First-principles data

- rhombohedral La6MoS12 in R-3: DFT-PBEsol calculated E_g 0.38 eV
- MnPb2 in I4/mcm: DFT-HSE06 atomic volume 25.9 Å3/atom
- tetragonal MgZrPd2 in I4/mmm: DFT-r2SCAN DOS within ~0.4 eV of E_F 0.615 states/eV per atom
- rhombohedral ordered AlTe0.25Se0.25S0.5 in R3m: r2SCAN+D3(BJ) unit-cell parameter a 3.738 Å, c 49.10 Å, density 3.174 g/cm3, average nearest-neighbor distance 2.435 Å, min. Se–1NN distance 2.441 Å, largest Se–ligand distance in the first coordination shell 2.441 Å
- Hf8TeSeS2 in Imm2: r2SCAN+SOC DOS within ~0.4 eV of E_F 0.418 states/eV per atom
- HgCd3SeTe3 in R3m: CAM-B3LYP atomic volume 33.9 Å3/atom
- tetragonal SrAgGe3 in I4mm: DFT-r2SCAN formation energy from the elements -0.28 eV/atom
- rhombohedral ScSbNi2O6 in R3, (11-20) in-plane biaxial strain of -1.5%: DFT-HSE06 (remark: not the ground state) net magnetic moment μ 0.40 μB/atom
- tetragonal TaPd2 in I4/mmm: DFT (LDA) DOS within ~0.2 eV of E_F 0.531 states/eV per atom, avg. Fermi velocity v_F 3.992 10⁵ m/s
- Y4ZrTiZn6 in C2/m: PBEsol+DMFT largest paramagnetic-state d-shell local moment at long times 1.218 Bohr magnetons, largest instantaneous d-shell magnetic moment 1.998 Bohr magnetons, quasiparticle mass enhancement 1.480
- cubic AlNbO4 in F-43m: HSE06+BSE binding energy E_b of the lowest-energy direct exciton 2.887 eV, E_opt (first bright exciton) 4.160 eV, refractive index n at 589 nm with electron-hole interaction 1.655
- rhombohedral BeZnTe2 in R3m, (0001) in-plane biaxial strain of +2.4%: DFT-HSE06 calculated E_g 2.74 eV